Within r²SCAN, hexagonal Gd$_{5}$NiPb$_{3}$ (space group P6$_{3}$/mcm) is found to have a V/N of 27.8 Å^3/atom.